Calculated properties

* H at the coincidence interface of Ru(0001) with TiN(001), one solute atom per 1.01 nm², matched at 16:11 surface cells, rotated by 4.3°, TiN strained by 3.1% and -0.2%: r2SCAN meta-GGA (remark: this method missed its lab check; an idealized interface, with no sites tried inside the TiN) change in Griffith work of interfacial separation per solute atom (Rice-Wang, negative if embrittling), solute on the ruthenium fracture surface -0.82 eV, change in the Griffith work of interfacial separation due to the solute (solute on the Ru fracture surface) -0.13 J/m^2
* interstitial O at the Si-terminated NiSi₂(111)/Si-terminated 3C-SiC(111) coincidence interface, one solute atom per 1.13 nm², matched at 9:13 surface cells, rotated by 13.9°, SiC strained by 2.9% and 2.9%: r2SCAN meta-GGA (remark: this method missed its lab check; an idealized interface, with no sites tried inside the SiC; the conductor would break within itself first; includes a transfer of charge that parted faces wouldn't have) Rice-Wang ΔW_sep per solute, solute retained on the cleaved SiC surface (< 0 embrittling) -0.38 eV, change in ideal work of separation per unit area on solute segregation, solute remaining on the SiC surface -0.05 J/m^2
* Ru at the coincidence interface of Rh(111) with Ti-terminated TiN(111), one solute atom per 1.00 nm², matched at 16:13 surface cells, rotated by 13.9°, TiN strained by -0.4% and -0.4%: r2SCAN meta-GGA (remark: this method missed its lab check; an idealized interface, with no sites tried inside the TiN; the conductor would break within itself first) Rice-Wang ΔW_sep per solute, solute retained on the cleaved TiN surface (< 0 embrittling) 0.13 eV, change in ideal work of separation per unit area on solute segregation, solute remaining on the TiN surface 0.02 J/m^2
* Sn at the Σ11 (332)[1-10] symmetric tilt grain boundary in bcc Mo, one solute atom per 0.93 nm²: r2SCAN meta-GGA (remark: only its sign was checked against measurements) Rice-Wang change in cleavage work per impurity atom (negative when embrittling), impurity at its minimum-energy site on either cleaved surface -1.92 eV, ΔW_sep (solute at its lowest-energy fracture-surface site) -0.33 J/m^2
* Cu on a Ru site at the Σ7 (321)[1̄11] symmetric tilt grain boundary of CsCl-structured RuAl, one solute atom per 1.00 nm²: DFT (PBEsol) (remark: not checked against measurements) Rice-Wang change in cleavage work per impurity atom (negative when embrittling), impurity at its minimum-energy site on either cleaved surface -0.35 eV
* interstitial F at the Si-terminated CoSi₂(111)/Ru(0001) coincidence interface, one solute atom per 0.86 nm², matched at 7:13 surface cells, rotated by 5.2°, Ru strained by 2% and 2%: DFT (PBEsol) (remark: the same calculation in r2SCAN missed its lab check; an idealized interface, with no sites tried inside the Ru; the conductor would break within itself first) Rice-Wang ΔW_sep per solute, solute retained on the cleaved CoSi₂ surface (< 0 embrittling) -3.16 eV
* Te at the Σ5 (210)[001] symmetric tilt grain boundary in fcc Ag, one solute atom per 0.75 nm²: r2SCAN meta-GGA (remark: only its sign was checked against measurements) Rice-Wang change in cleavage work per impurity atom (negative when embrittling), impurity at its minimum-energy site on either cleaved surface -1.25 eV, ΔW_sep (solute at its lowest-energy fracture-surface site) -0.27 J/m^2
* interstitial H at the coincidence interface of tetragonal MoSi2(110) with β-Si3N4(0001), one solute atom per 0.53 nm², matched at 3:1 surface cells, rotated by 29.9°, Si3N4 strained by 3.1% and 2.8%: r2SCAN meta-GGA (remark: this method missed its lab check; an idealized interface, with no sites tried inside the Si3N4; may not be fully relaxed; the fracture surfaces are metastable; includes a transfer of charge that parted faces wouldn't have) Rice-Wang ΔW_sep per solute, solute retained on the cleaved Si₃N₄ surface (< 0 embrittling) -0.76 eV, change in ideal work of separation per unit area on solute segregation, solute remaining on the Si₃N₄ surface -0.23 J/m^2
* interstitial F at the (211) twin boundary in C11b WSi2, one solute atom per 0.85 nm²: RPBE (remark: not checked against measurements) Rice-Wang change in cleavage work per impurity atom (negative when embrittling), impurity at its minimum-energy site on either cleaved surface -3.76 eV
* Si in place of an interfacial Sc atom in the Al₃Sc(111)/Ti(0001) coincidence cell, one solute atom per 0.87 nm², matched at 1:4 surface cells, rotated by 0°, Ti strained by -1.6% and -1.6%: DFT (PBEsol) (remark: the same calculation in r2SCAN missed its lab check; an idealized interface, with no sites tried inside the Ti; the conductor would break within itself first) Rice-Wang ΔW_sep per solute, solute retained on the cleaved Al₃Sc surface (< 0 embrittling) 0.99 eV
* interstitial H at the coincidence interface of NiAl(110) with bcc Ta(110), one solute atom per 0.70 nm², matched at 2:3 surface cells, rotated by 0°, Ta strained by 0.1% and 0.1%: r2SCAN meta-GGA (remark: this method missed its lab check; an idealized interface, with no sites tried inside the Ta; the conductor would break within itself first) change in Griffith work of interfacial separation per solute atom (Rice-Wang, negative if embrittling), solute on the tantalum fracture surface -0.77 eV, change in the Griffith work of interfacial separation due to the solute (solute on the Ta fracture surface) -0.18 J/m^2
* interfacial Si in coherently matched Rh(111)/Ru(0001), one solute atom per 0.75 nm², matched at 1:1 surface cells, rotated by 0°, Ru strained by -0.6% and -0.6%: DFT (PBEsol) (remark: the same calculation in r2SCAN missed its lab check; an idealized interface, with no sites tried inside the Ru; the conductor would break within itself first) change in Griffith work of interfacial separation per solute atom (Rice-Wang, negative if embrittling), solute on the rhodium fracture surface -0.61 eV
* grain-boundary O in fcc Cu (Σ9 asymmetric tilt, planes (111)/(1̄1̄5), axis [11̄0]), one solute atom per 1.00 nm²: DFT (PBEsol) (remark: only its sign in r2SCAN was checked against measurements) solute-induced change in the work of separation per solute atom in the Rice-Wang model, solute staying where cleavage leaves it (negative = embrittling) -1.32 eV
* Mg at the Cu(111)/TiN(111) coincidence interface with Ti-terminated TiN, one solute atom per 0.66 nm², matched at 4:3 surface cells, rotated by 30°, TiN strained by -2.4% and -2.4%: DFT (PBEsol) (remark: the same calculation in r2SCAN missed its lab check; an idealized interface, with no sites tried inside the TiN; the conductor would break within itself first) change in Griffith work of interfacial separation per solute atom (Rice-Wang, negative if embrittling), solute on the copper fracture surface -0.61 eV
* Mo-doped (101̄2)[12̄10] symmetric tilt GB in hcp Ru, one solute atom per 0.69 nm²: r2SCAN meta-GGA (remark: only its sign was checked against measurements) Rice-Wang change in cleavage work per impurity atom (negative when embrittling), impurity at its minimum-energy site on either cleaved surface -0.10 eV, ΔW_sep (solute at its lowest-energy fracture-surface site) -0.02 J/m^2
* Si substituting for Ru at the coincidence interface of RuAl(110) with Si-terminated 3C-SiC(111), one solute atom per 1.64 nm², matched at 13:20 surface cells, rotated by 16.1°, SiC strained by 0.8% and -1.3%: r2SCAN meta-GGA (remark: this method missed its lab check; an idealized interface, with no sites tried inside the SiC; the host has moments that may be an artifact) Rice-Wang ΔW_sep per solute, solute retained on the cleaved RuAl surface (< 0 embrittling) -0.78 eV, change in ideal work of separation per unit area on solute segregation, solute remaining on the RuAl surface -0.08 J/m^2